Simulation summary

We ran DFT-HSE06 on the (110) surface of wurtzite-derived Mg2SbN3 (Cmc21) (15.4 Å film) and found that its theoretical Eg is 2.44 eV. When ZnHgMg2S4(11-20) surface (P3m1) (6.0 Å thick film) is calculated with HSEsol, the theoretical Eg is 3.14 eV. We ran HLE17 on SrSiO3 (Pna21) and found that its theoretical Eg is 5.96 eV. We ran HSEsol on the (100) surface of USi2 (I41/amd) (5.8 Å film) and found that its theoretical Eg is 0.00 eV.